| Crystal | Space group | Functional | Average distance from the Te site to its 2 nearest neighbors [Å] |
|---|---|---|---|
| C18H14N2O2Te2 | P21/c | r²SCAN+D3(BJ) | 2.097 |